HSE06 on r²SCAN geometries predicts that MgZnO2 (Pmc21) with H on 3.12% of the O sites (1.3×10²¹ cm⁻³) (ordered alloy, periodic array of neutral dopants, site beside 2 Mg and 2 Zn, at the undoped r2SCAN lattice, site symmetry m, no spin-orbit coupling) (remark: this method missed its lab check; another form is close in energy, and other methods may prefer it) has an optical effective mass along a (undoped host with as many electrons in rigid bands) of 0.480 m_e, an optical effective mass along b (undoped host with as many electrons in rigid bands) of 0.496 m_e and an optical effective mass along c (undoped host with as many electrons in rigid bands) of 0.488 m_e.